1. ZnEt2 adsorbed on hydroxylated monoclinic ZrO2(-111), with 4.5 bridging OH per nm², not dissociated, surface concentration 0.75E14 cm-2: r2SCAN+rVV10 (remark: a bond of the surface opens) deformation energy of the surface 0.56 eV, adsorbate distortion energy 0.78 eV, interaction term of the adsorption energy, with adsorbate and surface in their deformed geometries -2.88 eV, nonlocal dispersion contribution to the adsorption energy -0.51 eV
2. hydroxylated bixbyite In2O3(111), with 3.4 bridging OH per nm², after replacing 3.4 OH per nm² by F, removal of one surface atom as InF3(g), surface area of 1.78 nm² per cell: rev-vdW-DF2//r2SCAN+rVV10 (remark: not checked against measurements; an upper bound) lowest removal energy found among the sites, with any ligands supplied by the surface 6.58 eV
3. amorphous indium gallium zinc oxide with an atomic ratio of In:Ga:Zn = 1:3:6, Ga atom (bonded to 5 O; 3.49 Å from the defect) at interstitial H (charge -1; as H on metal; nearest metals Ga at 1.6 Å, Zn at 1.9 Å, Ga at 2.5 Å, Zn at 3.2 Å and Zn at 3.5 Å): r2SCAN (remark: not checked against measurements; a learned potential made the glass; usually not the lowest form at this charge; without the cell's charged background, about 0.2 eV higher per unit of positive charge; with the core hole its sign may differ) initial-state Ga 1s core-level shift (CLS) from the mean Ga binding energy in the defect-free film 0.25 eV, initial-state contribution to the Ga 1s binding energy shift, referenced to the same atom with no defect present -0.06 eV
4. B in-diffusion saddle point for the mixed Ni–Si termination of NiSi(111), axes b < a < c, 1.3 B atoms/nm², between its most stable site on the surface and that up to 2.15 Å deep: rev-vdW-DF2 Δz of B from the topmost clean-surface atoms (positive outward) -0.66 Å, distance between B and the closest Si atom 1.95 Å, distance between B and the closest Ni atom 2.03 Å, partial charge on B from Bader analysis -1.20 e
5. CHCHC adsorbed on Si-terminated TaSi2(10-12): rev-vdW-DF2 (remark: the surface itself rearranges) closest C(ads)–Si(surf) contact 1.87 Å, closest C(ads)–Ta(surf) contact 2.20 Å, length of the C–C bond in the adsorbed state 1.42 Å, C–H bond distance in the adsorbate 1.10 Å
6. clean W(110), tetrakis(tert-butoxo)hafnium adsorbed on a full inhibitor layer of ethanol (bound by EtOH → C2H5O* + ½ H2; 6.7 per nm²), less one molecule per cell,, A = 1.48 nm² per cell: r2SCAN+rVV10 (remark: not checked against measurements; the reference layer relaxed to a lower form) energy change on adsorption of the intact molecule (negative if bound) -0.94 eV
7. gas-phase electron-impact dissociative ionization HNO3 + e⁻ → NO3⁺ (weakly bound complex) + H + 2e⁻, parent molecule: nitric acid: PBE0-D3(BJ)//ωB97X-D3(BJ) minimum energy thermochemically required for the reaction at 0 K 15.86 eV
8. gas-phase reaction Pb(NEtMe)2 → Pb(NHMe)(NEtMe) + C2H4: CCSD(T)//PBE0-D3(BJ) (remark: not checked against measurements) enthalpy of reaction at 298 K 72.0 kJ mol⁻¹
9. amorphous InGaZnO4 with 6.9 OH groups/nm², surface O atom (bonded to H and Ga, and to Al of the adsorbate; donating an H bond to O; 0.1 Å above the adsorbate-free surface's top heavy atom) beside intact adsorbed AlMe3, adsorption density 0.86 nm⁻²: r2SCAN on r2SCAN+rVV10 geometries (remark: one small patch, and a learned potential made the glass; the surface is metastable, as it has a lower form; at best metastable, as a reacted form is lower) atoms-in-molecules (AIM) charge on O in the ground state -1.43 e, Bader charge on core-ionised O, counting the hole's positive charge -0.87 e
10. gas-phase dissociation GeEtCl3 → GeCl3 + C2H5: PBE0-D3(BJ)//ωB97X-D3(BJ) (remark: not checked against measurements) D_0 3.12 eV
11. Zr-doped ZnO (P63mc, 6.25% of Zn sites substituted, 2.6×10²¹ cm⁻³), periodic charge-neutral doping, pristine r2SCAN lattice constants, SOC not included: r2SCAN (remark: the same calculation in HSE06 missed its lab check) Fermi level position with respect to the valence band edge (EF − Ev) 3.356 eV, optical band gap widening 2.469 eV, electron effective mass from the plasma frequency 0.740 m0, ħω_p 3.14 eV
12. kingstonite (Rh3S4) (space group C2/m), r2SCAN structure, axes c < a < b: LAK + Boltzmann transport with a constant mean free path (remark: the same calculation in r2SCAN missed its lab check; the mean Hall coefficient's sign depends on the scattering that is assumed) ordinary ⟨RH⟩ (295 K, B → 0, orientation average) 10.1 ×10⁻¹⁰ m³/C
13. Si3N4 on GaN(1-100), N atom (bonded to 3 Si at 1.75 to 1.79 Å; 4.7 Å into the amorphous Si3N4 from the interface) in a stack: r2SCAN ΔSCF on HSE06 geometries (remark: atoms' shifts narrowly missed their lab check; one small model of the interface; includes this model's interface dipole) ΔBE(N 1s) vs. the GaN interior mean -0.11 eV
14. isolated system of one neutral neon atom and one neutral osmium atom, lowest electronic state found, head-on collision, vs. center-of-mass energy: scalar-relativistic ωB97M-V (remark: not checked against measurements) internuclear separation at closest approach for E = 300 eV 0.725 Å, internuclear separation at closest approach for E = 1000 eV 0.518 Å, internuclear separation at closest approach for E = 3000 eV 0.3542 Å
15. surface reaction CH3C(C)NH_ads → CH3CNH_ads + C_ads over Rh(111): r2SCAN+rVV10//rev-vdW-DF2 (remark: not checked against measurements; the slab's lower magnetic state isn't used) reaction energy with each species adsorbed separately -0.23 eV
16. oxidation of the Ge–H bond in the Ge cluster model GeH(GeH3)2-H by peracetic acid in aqueous solution, one-step oxidation, [etchant] = 1 M, 3 extra explicit H2O: ωB97M-V/C-PCM//B3LYP-D4 (remark: this method missed its lab check) reactant-complex free energy at 25 °C, referenced to the free reactants 39.0 kJ mol⁻¹, free energy of the product complex with respect to the isolated reactants at 25 °C -325.0 kJ mol⁻¹